DFT results

Calculations on a C atom (bonded to O and 2 C, and to Pt of the surface; C-O 1.34 Å, C-C 1.43 to 1.53 Å, C-surface Pt 2.24 Å) of intact adsorbed hexafluoroacetylacetone (enol) on adsorbate-free Pt(111) (coverage 0.94 per nm²) with r²SCAN on r²SCAN+rVV10 geometries yield a ground-state Bader charge of C of 0.64 e, a Bader charge of C with the core hole (hole charge included) of -0.44 e and a change in adsorbate Bader electron population from the ground state to the core-hole state (overestimates electron transfer) of 0.90.